Computed values

At the LDA level, Zn4GeSiO8 (space group P3m1) (remark: doubtful: it includes the strain energy of another functional's geometry) shows a ΔE<sub>f</sub> of -1.99 eV/atom. According to SevenNet-l3i5 (machine-learned potential), NaAuO (space group P4/mmm) has a ΔE<sub>f</sub> of -0.71 eV/atom.